DFT results

a perfect crystal of fcc Cu, pulled normal to (11-1) at 0 K with the lateral lattice held and no shear, in its smallest cell, which allows no slip, tension positive
functional: RPBE
normal stress under 18% tensile strain: 18.4 GPa
normal stress under 21% tensile strain: 18.8 GPa
normal stress under 21.75% tensile strain: 18.8 GPa
normal stress under 22.5% tensile strain: 18.8 GPa
normal stress under 24% tensile strain: 18.7 GPa
normal stress under 27% tensile strain: 18.0 GPa